Computed values

r²SCAN+D3(BJ) gives a sheet of Po2Bi2S (R-3m) (1 layer) a hole mass (harmonic mean over directions) of 0.318 m_e.
DFT (PBEsol) predicts that Na2Pb2S3 (C2/m, #12) has a hole mass (harmonic mean over directions) of 0.403 m_e, a shear modulus (Hill average) of 13.89 GPa, a Young's modulus (Hill average) of 35.12 GPa, a Poisson's ratio (Hill average) of 0.265, a longitudinal speed of sound in a polycrystal of 3.047 km/s and a transverse speed of sound in a polycrystal of 1.724 km/s.
r2SCAN meta-GGA gives Al2GeTe (I-42d, #122) a hole mass (harmonic mean over directions) of 0.232 m_e, a shear modulus (Hill average) of 32.97 GPa, a Young's modulus (Hill average) of 82.65 GPa, an elastic constant C11 of 85.58 GPa, an elastic constant C12 of 40.87 GPa and an elastic constant C13 of 40.31 GPa.
r2SCAN meta-GGA predicts that Ga5N2P2As (Imm2, #44) (remark: doubtful) has a hole mass (harmonic mean over directions) of 0.235 m_e.
GAM gives InAlGa2P3Sb (Pm, #6) a hole mass (harmonic mean over directions) of 0.160 m_e, a shear modulus (Hill average) of 40.42 GPa, a Young's modulus (Hill average) of 99.40 GPa, a highest zone-centre vibration of the computed cell of 359.2 cm⁻¹, an energy of mixing from InGa3P3Sb and InAl3P3Sb in the Pm structure of -5.986 meV/atom and a Poisson's ratio (Hill average) of 0.230.
DFT-LDA predicts that Rb2PdO2 (Immm) has a hole mass (harmonic mean over directions) of 1.594 m_e.
vdW-DF-C09 predicts that SrCaSCl2 (P2/m, #10) has a hole mass (harmonic mean over directions) of 1.003 m_e, a shear modulus (Hill average) of 15.69 GPa, a Young's modulus (Hill average) of 39.80 GPa, a highest zone-centre vibration of the computed cell of 267.8 cm⁻¹, an energy of mixing from Ca2SCl2 and Sr2SCl2 in the R-3m structure of 7.469 meV/atom and a Poisson's ratio (Hill average) of 0.268.
r2SCAN meta-GGA predicts that CdZn2S2Te (P3m1, #156) has a hole mass (harmonic mean over directions) of 0.285 m_e.
r²SCAN+D3(BJ) predicts that InSeF (C2/m, #12) has a hole mass (harmonic mean over directions) of 0.690 m_e.
DFT (PBEsol) gives CsRbI2Cl12 (R-3m, #166) a hole mass (harmonic mean over directions) of 1.014 m_e, a shear modulus (Hill average) of 3.62 GPa, a Young's modulus (Hill average) of 9.47 GPa, an elastic constant C11 of 10.97 GPa, an elastic constant C12 of 4.95 GPa and an elastic constant C13 of 4.98 GPa.
rVV10 predicts that a 2D form of NbSe2IBr (P-1, #2) (4 monolayers) (remark: doubtful) has a hole mass (harmonic mean over directions) of 2.043 m_e.
GAM predicts that AgZnPS4 (I-4, #82) has a hole mass (harmonic mean over directions) of 0.877 m_e.